Computed values

| Formula | Symmetry | Functional | Remark | ΔE_f [eV/atom] | experimental value |
|---|---|---|---|---|---|
| Al3 Cu1 Ir2 Zr3 | P-62m, hexagonal | r²SCAN | - | -0.83 | - |
| Ag2 Cu1 O1 | C2/m, monoclinic | MACE-MPA-0 (machine-learned potential) | - | -0.14 | - |
| Hf1 N2 Sc1 | R-3m, rhombohedral | GGA-PBEsol | - | -2.06 | - |
| Cu1 In1 Te2 | I-42d, tetragonal | PET-MAD-S 1.6 (machine-learned potential) | - | -0.37 | formation enthalpy = -107.1 kJ/mol |
| Ag4 Al1 | C2/m, monoclinic | HSE | doubtful: it includes the strain energy of another functional's geometry | -0.04 | - |
| Ga2 Mg1 Se2 Te2 | C2, monoclinic | WC | - | -0.61 | - |
| B1 Li1 Mg1 O3 | P-1, triclinic | r²SCAN | - | -2.71 | - |
| La1 Rb1 Se1 Te1 | R3m, rhombohedral | PET-OMAD-S (machine-learned potential) | - | -1.51 | - |
| InAlPAs | Cm | r²SCAN | - | -0.52 | - |
| Ba1 O2 S2 Sr1 Zn2 | P3m1, trigonal | r2SCAN+D3(BJ) | - | -2.07 | - |
| WRu2Cu | Pmmm | SOGGA11 | - | 0.09 | - |
| TlCdRhBr6 | P312 | PET-MAD-S 1.6 (machine-learned potential) | - | -0.93 | - |
| In1 Ni1 Pd1 Zn1 | F-43m, cubic | SOGGA11 | - | -0.32 | - |
| C1 N2 V1 Zr2 | Imm2, orthorhombic | r2SCAN+rVV10 | - | -1.41 | - |
| B2Ga2Al3Sb7 | R3m | r2SCAN+D3(BJ) | doubtful: it includes the strain energy of another functional's geometry | 0.10 | - |
| Cr1 Mn2 Ni1 | P4/mmm, tetragonal | optB88-vdW | doubtful: it includes the strain energy of another functional's geometry | 0.09 | - |